Calculated properties

With BEEF-vdW, we obtain for 1T-TaS2 an average DOS within approximately ±0.4 eV of the Fermi level of 0.479 states/eV per atom.
Calculations on Ir4NbSn7 [Fd-3m] (large pair separation) with DFT (PBEsol) (remark: doubtful) yield an average DOS within approximately ±0.4 eV of the Fermi level of 0.438 states/eV per atom and an E_int of the pair (< 0 for attraction) of 0.529 eV.
With hybrid DFT (HSE06), we obtain for Sb substituting for Ir (next to 3 Ir and 7 Si) in Ir4Si5 [P21/m] (1 in 16) an average DOS within approximately ±0.4 eV of the Fermi level of 0.148 states/eV per atom.
Calculations on a neutral Sn-on-In antisite (site 2 of 4) in In9Sn2Bi [P4/mmm] (24-atom cell) with hybrid DFT (HSE06) yield an average DOS within approximately ±0.4 eV of the Fermi level of 0.440 states/eV per atom.
Calculations on Cl substituting for C (site 2 of 2) in HfNb2Ti3C6 [C2/m] (1 in 18) with OFR2 yield an average DOS within approximately ±0.4 eV of the Fermi level of 0.283 states/eV per atom.
Calculations on La2Pt4AlGe3 [P-4m2] with r2SCAN+SOC yield an average DOS within approximately ±0.4 eV of the Fermi level of 0.515 states/eV per atom.
Calculations on substitutional arsenic on the tin site in Chevrel-phase Mo6SnSe8 (1 in every 4 substituted) with hybrid DFT (HSE06) (remark: doubtful: the cells may differ in a second way, such as a distortion that only some of them made, so their differences needn't come from the stated change) yield an average DOS within approximately ±0.4 eV of the Fermi level of 0.244 states/eV per atom.
Calculations on substitutional arsenic on the silicon site in UOs2Si2 [Fmmm] (1 in every 16 substituted) with DFT (r2SCAN) yield an average DOS within approximately ±0.4 eV of the Fermi level of 0.571 states/eV per atom, a total magnetization of the cell of 0.003 μ_B and a maximum site-projected spin moment of 2.161 μ_B.
Calculations on Sr4Mg3Al [P4/mmm] with MS-B86bl yield an average DOS within approximately ±0.4 eV of the Fermi level of 0.761 states/eV per atom.
Calculations on ZrMoSi [Pnma] with r2SCAN+SOC yield an average DOS within approximately ±0.4 eV of the Fermi level of 0.434 states/eV per atom.
With rev-vdW-DF2, we obtain for substitutional platinum on the silicon site in Fe3Si [Fm-3m] (1 in every 8 substituted) an average DOS within approximately ±0.4 eV of the Fermi level of 0.935 states/eV per atom, a spin polarization near the Fermi level of -9.69 %, a total magnetization of the cell of 43.66 μ_B and a maximum site-projected spin moment of 2.522 μ_B.
With DFT (LDA), we obtain for Ti3Ni [P4/mmm] an average DOS within approximately ±0.4 eV of the Fermi level of 1.194 states/eV per atom.